Simulation summary

r2SCAN predicts that α′-Ga2S3 (Cc, no. 9) (remark: doubtful: two programs disagree under PBEsol) has a calculated smallest direct gap of 2.333 eV. In the lab, it shows a band gap of 3.2 eV.

r2SCAN predicts that CaMgAgAuGa (C2221, no. 20) has a density of states within about 0.2 eV of the Fermi level of 0.443 states/eV per atom.

HISS predicts that Sc4Se3STe2 (C2, no. 5) has a calculated smallest direct gap of 2.303 eV and a hole mass (harmonic mean over directions) of 0.274 m_e.

HSE12s gives Sr3CuAg2As3 (R32) (-3% biaxial strain in the (10-10) plane, other dimensions held) a calculated band gap of 0.00 eV.